Calculated properties

At the PBE0-D3(BJ) level, the gas-phase reaction Ge(OSiMe3)4 → Ge(OSiMe3)3 + OSiMe3 shows a d_reactant(Ge-O), leaving ligand of 1.736 Å, a total bond order to the leaving ligand (Wiberg-Mayer analysis) of 0.79, a relaxed stretching force constant of the bond being broken of 429 N/m, a Bader charge of the leaving ligand in the reactant of -0.64 e and an electronic dissociation energy with fragments kept at their geometries in the reactant of 476 kJ mol⁻¹.

At the PBE0-D3(BJ) level, the gas-phase reaction GeH3(OEt) → GeH3 + OEt shows a d_reactant(Ge-O), leaving ligand of 1.775 Å, a total bond order to the leaving ligand (Wiberg-Mayer analysis) of 0.79, a relaxed stretching force constant of the bond being broken of 383 N/m, a Bader charge of the leaving ligand in the reactant of -0.64 e and an electronic dissociation energy with fragments kept at their geometries in the reactant of 370 kJ mol⁻¹.

At the PBE0-D3(BJ) level, the gas-phase reaction Ge(NMe2)3(OH) → Ge(NMe2)3 + OH shows a d_reactant(Ge-O), leaving ligand of 1.780 Å, a total bond order to the leaving ligand (Wiberg-Mayer analysis) of 0.76, a relaxed stretching force constant of the bond being broken of 365 N/m, a Bader charge of the leaving ligand in the reactant of -0.65 e and an electronic dissociation energy with fragments kept at their geometries in the reactant of 446 kJ mol⁻¹.

According to PBE0-D3(BJ), the gas-phase reaction GeCl3(dmae) → GeCl3 + dmae (dmae: 2-dimethylaminoethoxo) has a d_reactant(Ge-O), leaving ligand of 1.774 Å, a d_reactant(Ge-N), leaving ligand of 2.324 Å, a total bond order to the leaving ligand (Wiberg-Mayer analysis) of 1.06, a Bader charge of the leaving ligand in the reactant of -0.45 e and an electronic dissociation energy with fragments kept at their geometries in the reactant of 412 kJ mol⁻¹.